{"formula": "Be4ThO6", "sg": "I-42m", "xc": "r²SCAN", "rigidity modulus [GPa]": 119, "tensile modulus [GPa]": 299}
{"formula": "AlMnB₄", "sg": "Pbam, orthorhombic", "xc": "r²SCAN", "rigidity modulus [GPa]": 125, "tensile modulus [GPa]": 308}
{"formula": "Ta₃Li₃B₈", "sg": "R3̄m, rhombohedral", "xc": "r²SCAN", "rigidity modulus [GPa]": 61, "tensile modulus [GPa]": 149}
{"formula": "Zn₂Cd₅Mg₂S₉", "sg": "C2, monoclinic", "xc": "r2SCAN+rVV10", "rigidity modulus [GPa]": 20, "tensile modulus [GPa]": 55}
{"formula": "BiLa₃N", "sg": "Cmcm, orthorhombic", "xc": "r2SCAN+rVV10", "rigidity modulus [GPa]": 27, "tensile modulus [GPa]": 70}
{"formula": "BiAl₃Ti₅", "sg": "I4/mmm, tetragonal", "xc": "r²SCAN", "rigidity modulus [GPa]": 44, "tensile modulus [GPa]": 115}
{"formula": "VMg₁₀O₁₂", "sg": "C2, monoclinic", "xc": "r2SCAN+U", "rigidity modulus [GPa]": 121, "tensile modulus [GPa]": 287}
{"formula": "Gd7ScSi6O24", "sg": "R3", "xc": "r²SCAN", "rigidity modulus [GPa]": 60, "tensile modulus [GPa]": 151}
{"formula": "FeTbSi₂", "sg": "P2₁/m, monoclinic", "xc": "r²SCAN", "rigidity modulus [GPa]": 75, "tensile modulus [GPa]": 181}
{"formula": "Al₂CrC₂", "sg": "C2, monoclinic", "xc": "r²SCAN", "rigidity modulus [GPa]": 92, "tensile modulus [GPa]": 231}
{"formula": "SnPt₃HfSc₂Sb₂", "sg": "I4̄m2, tetragonal", "xc": "r2SCAN+rVV10", "rigidity modulus [GPa]": 65, "tensile modulus [GPa]": 168}
{"formula": "SrBaSiO₄", "sg": "Pnma, orthorhombic", "xc": "r²SCAN", "rigidity modulus [GPa]": 37, "tensile modulus [GPa]": 96}